the Σ35 (513)[11-2] symmetric tilt grain boundary in rock-salt TiN / r²SCAN + Landauer transport (remark: this method missed its lab check on pure metals' clean boundaries; may not be converged) / specific resistance 0.973 fΩ m² / mean electron reflection probability 55.0 % / Landauer conductance per area 0.5649 ×10¹⁵ S/m²
baddeleyite-type HfO₂, Sn-for-Hf substitution paired with a Si-for-Hf substitution, charge 0, C1 symmetry, local vibrational mode: the highest of 3, mainly a stretch of O-Si / RPBE at r²SCAN's lattice (remark: its lab check passed, but had no case like this) / harmonic wavenumber 826 cm-1
Hf₀.₅Zr₀.₅O₂ (polar orthorhombic Pca2₁) doped with Cd on 6.25% of the cation sublattice and charge-balanced by vacancies on 3.12% of O sites, zero stress, single Hf₁₅Zr₁₅Cd₂O₆₂ SQS, homogeneous polarization switching via the tetragonal phase / r²SCAN (remark: not checked against measurements) / switching barrier 46.7 meV per formula unit / energy of the reversed state relative to the start, with the dopants left in place 29.5 meV per formula unit / spontaneous polarization (half the charge switched along c) 44.0 μC/cm²
Si(111) with a full layer of H, one on each top Si atom, etch step (*Si)GeHCl2 → *SiCl + GeHCl(g) (GeHCl leaving), A = 1.15 nm² per surface cell / transition-state theory on HSE06-D3(BJ)//r²SCAN+rVV10 (remark: r2SCAN+rVV10 missed its lab check on barriers; the products lie above the transition state) / log10 of the rate constant of crossing the barrier in s⁻¹ (25 °C) -10.3 / log10 of the rate constant of crossing the barrier in s⁻¹ (250 °C) -0.4 / log10 of the rate constant of crossing the barrier in s⁻¹ (600 °C) 5.0
the reaction CH2CH* → C2H2* + H* on Al-terminated θ-CuAl2(001) / harmonic transition-state theory on optB88-vdW//rev-vdW-DF2 (remark: the same calculation in rev-vdW-DF2 missed its lab check on barriers) / log10 of the forward rate constant in s⁻¹ (200 °C) 2.2 / log10 of the forward rate constant in s⁻¹ (300 °C) 4.2 / log10 of the forward rate constant in s⁻¹ (400 °C) 5.6 / log10 of the backward rate constant in s⁻¹ (300 °C, per site at unit coverages) 9.6
amorphous In-Ga-Zn-O (In:Ga:Zn = 3:1:1), O atom (neighbours Zn at 2.01 Å (which has 4 O), In at 2.15 Å (5 O), Zn at 2.22 Å (4 O), In at 2.22 Å (4 O); 3.47 Å from the defect) at an O vacancy (charge +1; the missing O was bonded to 4 In; nearest metals In at 2.1 Å, In at 2.2 Å, In at 2.5 Å, In at 2.6 Å and In at 3.6 Å) / LAK on r²SCAN geometries (remark: not checked against measurements; a learned potential made the glass; the structure isn't a minimum in HSE06; this form is never the stable one in HSE06) / isotropic ¹⁷O hyperfine coupling -82.0 MHz / principal ¹⁷O hyperfine value (smallest in size) -65.0 MHz / principal ¹⁷O hyperfine value (middle in size) -65.0 MHz / principal ¹⁷O hyperfine value (largest in size) -115 MHz
amorphous MoO₃ with an OH density of 4.1 nm⁻², as a model of native Mo oxide, reaction O-H* + HfCpCl3 → O-HfCl3* + CpH (HfCpCl3 = trichloro(cyclopentadienyl)hafnium), cell footprint 1.46 nm², gas pressure set to 10 Pa / transition-state theory on rev-vdW-DF2//r²SCAN+rVV10 (remark: this method missed its lab check on sticking probabilities; one patch of a glass that a learned potential made; with estimated vibrations) / log10 of the net rate per site in s⁻¹, ignoring competing reactions (150 °C) -7.5 / log10 of the net rate per site in s⁻¹, ignoring competing reactions (250 °C) -6.5 / log10 of the net rate per site in s⁻¹, ignoring competing reactions (350 °C) -5.7 / log10 of the net rate per site in s⁻¹, ignoring competing reactions (450 °C) -5.2
gas-phase dissociative ionization e⁻ + GeMe2(NH2) → GeMe(NH2)⁺ + CH3 + 2 e⁻ / CCSD(T)//ωB97X-D3(BJ) (remark: not checked against measurements) / thermochemical threshold energy at 0 K 9.69 eV
amorphous In-Ga-Zn-O (In:Ga:Zn = 4:1:1), In atom (neighbours O at 2.12, 2.15, 2.15 and 2.26 Å; H at 1.79 Å; nearest metal Ga at 3.08 Å; 1.79 Å from the defect) at an O vacancy holding one H (charge +1; as H on metal; the missing O was bonded to 4 In; nearest metals In at 2.0 Å, In at 2.3 Å, In at 2.6 Å, In at 2.6 Å and In at 3.5 Å) / LAK ΔSCF on r²SCAN geometries (remark: not checked against measurements; a learned potential made the glass; without the cell's charged background, about 0.2 eV higher per unit of positive charge) / core-level In 3d binding-energy shift (relative to its element's mean in the defect-free film) 0.09 eV
amorphous In-Ga-Zn-O (In:Ga:Zn = 1:3:6), O atom (bonded to 1 In, 1 Ga and 2 Zn at 1.87 to 2.36 Å), no defects, quench #3 / r²SCAN (remark: such values missed their lab check; a learned potential made the glass) / quadrupole coupling C_Q of ¹⁷O -3.20 MHz / field-gradient asymmetry η 0.79
antiparallel-stacked ZrSe₂ bilayer in the AbC AcB configuration, in-plane lattice strained -4% along both axes, site letters run upward, cations lowercase and anions uppercase / rev-vdW-DF2 (remark: not checked against measurements; rough, as the gap is nearly or fully closed) / electrostatic potential step (vacuum above minus below) 22.4 mV / interlayer shear mode of rigid layers 13.2 cm-1 / interlayer breathing mode of rigid layers 33.2 cm-1 / mean electrostatic potential at the upper layer's atoms minus the lower's 2.0 mV
electron-induced heterolytic cleavage of an isolated HSCH₂CH₂SH molecule into CH₂SH⁺ and CH₂SH⁻ ions, parent molecule: 1,2-ethanedithiol / PBE0-D3(BJ)//ωB97X-D3(BJ) (remark: not checked against measurements) / thermochemical threshold energy at 0 K 10.39 eV
amorphous SiO₂ with 4.1 OH groups per square nanometer, reaction O-H* + Si(nPr)(OMe)3 → O-Si(nPr)(OMe)2* + MeOH (first ligand exchange), lateral cell area of 1.45 nm² / RPBE//r²SCAN+rVV10 (remark: r2SCAN+rVV10 missed its lab check on barriers; one patch of a glass that a learned potential made) / activation barrier (from the adsorbed state) 1.26 eV / transition-state energy (relative to the separated reactants) 1.31 eV / reverse barrier (from the adsorbed products) 1.52 eV / overall barrier (largest rise from any state to a later one, desorption included) 1.31 eV
Cs₇O in P-6m2, crystal structure from r2SCAN / r²SCAN + SOC + Boltzmann transport with a constant mean free path (remark: not checked against measurements) / transverse orbital magnetoresistance Δρ/ρ (averaged over three axes, with field times mean free path at 100 T nm) 14 % / transverse orbital magnetoresistance Δρ/ρ (averaged over three axes, with field times mean free path at 1000 T nm) 200 % / longitudinal orbital magnetoresistance Δρ/ρ (averaged over three axes, with field times mean free path at 100 T nm) 6.7 % / longitudinal orbital magnetoresistance Δρ/ρ (averaged over three axes, with field times mean free path at 1000 T nm) 56 %
amorphous In-Ga-Zn-O (In:Ga:Zn = 2:1:1), O atom (bonded to 3 In; 3.71 Å from the defect) at interstitial H (charge +1; as a hydroxyl; nearest metals Ga at 2.5 Å, Zn at 2.6 Å, In at 2.7 Å, Zn at 2.8 Å and In at 3.0 Å) / r²SCAN (remark: not checked against measurements; a learned potential made the glass; includes a lasting rearrangement of the glass; without the cell's charged background, about 0.2 eV higher per unit of positive charge; with the core hole its sign may differ) / initial-state O 1s binding-energy shift (relative to its element's mean in the defect-free film) -0.10 eV / initial-state O 1s binding-energy shift (relative to the same atom without the defect) 0.05 eV
H-covered 2×2 InP(001) surface, reaction CH3(g) + H* → CH4(g) (abstraction by a radical) at a surface P atom, each dimer carrying one hydrogen atom, supercell area 1.39 nm² / rev-vdW-DF2//r²SCAN+rVV10 (remark: not checked against measurements) / adsorption energy before reaction (negative if bound) -0.13 eV / reaction energy (from the separated reactants to the separated products) -1.53 eV / reaction energy (from the separated reactants to the adsorbed products, before desorption) -1.69 eV / desorption energy of the gaseous product 0.17 eV